Simulation summary

| compound | space group | method | nearest neighbours (Bi–O) [Å] | nearest neighbours (Cd–O) [Å] | nearest neighbours (Lu–O) [Å] |
|---|---|---|---|---|---|
| LuBiCd2O6 | R-3 | r²SCAN | 2.10 | 2.19 | 2.21 |